Computed values

crystal & functional & remark & energy penalty for substitutional occupancy by Se relative to its most stable state there [eV] & ΔE(Se_Ag–V_Ag) vs. the lowest-energy Se configuration there [eV] & energy of the Se interstitial/interstitialcy relative to the lowest-energy Se configuration there [eV] \\
\hline
Se migration along the Σ5 (310)[001] symmetric tilt grain boundary in fcc Ag & r2SCAN meta-GGA & this method missed its lab check & 0.00 & 0.37 & 0.24 \\